clean tungsten (110) surface, tetrakis(dimethylamido)hafnium adsorbed on a full inhibitor layer of (dimethylamino)dimethyl(octyl)silane (bound by SiMe2(nOct)(NMe2) → SiC11H26N* + CH3*; 1.3 per nm²), 1.48 nm² supercell by transition-state theory on r2SCAN+rVV10 (remark: not checked against measurements; with estimated vibrations) => Arrhenius E$_{des}$ for intact molecular desorption at 250 °C 0.64 eV, log10 of the prefactor of molecular desorption in s⁻¹ at 250 °C 19.1, decadic logarithm of the molecular desorption rate constant in s⁻¹ at 150 °C 11.4, decadic logarithm of the molecular desorption rate constant in s⁻¹ at 250 °C 12.9
bare TiN(100), reaction [CH3O]* + Ru(tmm)(CO)3 → [CH3O]Ru(tmm)(CO)2* + CO (Ru(tmm)(CO)3 = tricarbonyl(trimethylenemethane)ruthenium) at a full inhibitor layer of trimethoxy(phenyl)silane (bound by SiPh(OMe)3 → SiC8H11O2* + CH3O*; 1.1 per nm²), 1.78 nm² cell by rev-vdW-DF2//r2SCAN+rVV10 (remark: not checked against measurements) => reaction energy with the products still adsorbed, referenced to the separated reactants 0.26 eV, reaction energy between isolated reactants and isolated products 0.85 eV
Ru(0001), with a quarter layer of O in hcp hollows (2×2), reaction Hf(MeCp)2Me(OMe) → Hf(MeCp)2(OMe)* + Me* (Hf(MeCp)2Me(OMe) = methoxo(methyl)bis(methylcyclopentadienyl)hafnium), 1.01 nm² cell by RPBE//r2SCAN+rVV10 (remark: r2SCAN+rVV10 missed its lab check on barriers; a lower path may exist; crowded by its periodic images) => energy barrier with respect to the adsorbed state 0.13 eV, energy of the transition state with respect to the separated reactants 1.97 eV
amorphous HfO$_{2}$ with 6.7 OH/nm², reaction C8H11O2Si* + H2O → C8H12O3Si + H* at a full inhibitor layer of trimethoxy(phenyl)silane (bound by SiPh(OMe)3 + H* → SiC8H11O2* + CH4O; 2.5 per nm²), 1.19 nm² supercell by r2SCAN+rVV10 (remark: one patch of a glass that a learned potential made) => d(H–O) of the new bond in the product 0.96 Å
amorphous SiO$_{2}$ with 4.1 OH/nm², reaction O-[C3H9Si]* + Cu(dmap)2 → O-Cu(dmap)* + [C3H9Si]dmap (Cu(dmap)2 = bis(1-dimethylamino-2-propoxo)copper) at a full inhibitor layer of (dimethylamino)trimethylsilane (bound by SiMe3(NMe2) + H* → SiC3H9* + C2H7N; 2.8 per nm²), 10 Pa gas pressure, 1.45 nm² cell by transition-state theory on HSE06-D3(BJ)//r2SCAN+rVV10 (remark: not checked against measurements; an unconfirmed saddle; crowded by its periodic images; one patch of a glass that a learned potential made; the slab has a lower form; with estimated vibrations) => lg(k/s⁻¹) for the reaction starting from the adsorbed state, 250 °C -14.8
clean copper (111) surface, RuO4 adsorbed on a full inhibitor layer of butyltrihydroxysilane (bound by Si(nBu)(OH)3 → SiC4H11O3* + ½ H2; 5.4 per nm²), 10 Pa gas pressure, 1.48 nm² cell by transition-state theory on optB88-vdW//r2SCAN+rVV10 (remark: not checked against measurements; the reference layer relaxed to a lower form; with estimated vibrations) => log10 of the fractional coverage of physisorbed or chemisorbed intact molecules in equilibrium with the gas at 250 °C, not counting reactions -7.4